Calculated properties

Formula & Case & Functional & Remark & Effective coordination number of Sn & Largest displacement of Sn from its ideal site [Å] & Largest displacement of O from its ideal site [Å] \\
\hline
TiO₂ in the rutile structure with Sn occupying 1 of the Ti sites in 8 formula units & (110) film at +2% biaxial strain, space group Cm & r²SCAN+rVV10 & not checked against measurements & 6 & 0.01 & 0.09 \\
perovskite-structured BaSnO₃ & (001) film at +1% biaxial strain, space group P4/mmm & r²SCAN+rVV10 & not checked against measurements & 6 & 0.00 & 0.00 \\